{"formula": "Zr2CoPdSi2", "sg": "C2/m", "xc": "DFT-PBEsol", "lowest q = 0 optical phonon frequency ν_opt (minus sign if imaginary) [cm⁻¹]": 142.5}
{"formula": "Sr4PBiS", "sg": "I4mm", "case": "P = 3 GPa", "xc": "HSEsol", "computed minimum direct band gap [eV]": 1.185}
{"formula": "potassium silver gold selenide K2AgAuSe2", "sg": "C2/m", "xc": "DFT-r2SCAN", "remark": "doubtful: the result may have an error that comes from the set-up or the analysis", "electron effective mass m* [m0]": 0.65}
{"formula": "Nb3Ru4Zn intermetallic", "sg": "R-3m", "xc": "DFT-PBEsol", "C33 [GPa]": 387.4, "C44 [GPa]": 89.68, "Poisson's ratio (Voigt–Reuss–Hill average)": 0.331, "longitudinal acoustic velocity (polycrystalline average) [km/s]": 6.002, "polycrystalline transverse sound velocity [km/s]": 3.018, "Debye temperature ΘD from the average sound velocity [K]": 409.8}
{"formula": "C18H12N2S2", "sg": "C2", "xc": "HSE06+D3(BJ)", "computed bandgap [eV]": 3.78}
{"formula": "Al5In2As4P3", "sg": "R3m", "case": "P = 0.5 GPa", "xc": "DFT-HSE06", "average volume per atom [A^3/atom]": 23.1}
{"formula": "Al3N2As", "sg": "R32", "xc": "rVV10", "remark": "without LO-TO splitting", "highest-frequency Γ mode without LO–TO splitting [cm⁻¹]": 866}
{"formula": "CH3I", "sg": "P2_1/c", "xc": "HSE06+BSE", "EB of the lowest-lying direct exciton [eV]": 1.400, "spectral position of the lowest-energy bright exciton [eV]": 3.159, "refractive index n at 589 nm with electron-hole interaction": 1.966}
{"formula": "ordered AlAs0.8Sb0.2", "sg": "I-4", "case": "+1.5% uniaxial deformation along [001]", "xc": "DFT-PBEsol", "average volume per atom [A^3/atom]": 24.2}
{"formula": "Ti5Ta intermetallic", "sg": "P-62m", "xc": "DFT-HSE06", "average volume per atom [A^3/atom]": 17.4}
{"formula": "TiWSiC3", "sg": "P3m1", "xc": "WC", "average DOS within approximately ±0.2 eV of the Fermi level [states/eV per atom]": 0.380}
{"formula": "A15 iron", "xc": "DFT-HSE06", "computed bandgap [eV]": 0.00, "observed": "Fe (phase not stated): band gap = 0 eV (a metal, no gap)"}
{"formula": "Ti3VO8", "sg": "Immm", "xc": "DFT-r2SCAN", "average volume per atom [A^3/atom]": 10.3}
{"formula": "Au7Al intermetallic", "sg": "Fm-3m", "xc": "mBEEF", "average DOS within approximately ±0.2 eV of the Fermi level [states/eV per atom]": 0.285}
{"formula": "calcium osmium bismuth oxide Ca2OsBiO6", "sg": "R-3", "case": "-2% (0001) biaxial strain", "xc": "DFT-HSE06", "net magnetic moment μ [μB per atom]": 0.30}
{"formula": "NiTi3Ge2Si2", "sg": "Pmm2", "xc": "r2SCAN-L", "remark": "doubtful: it includes the strain energy of another functional's geometry", "E_form [eV/atom]": -0.32}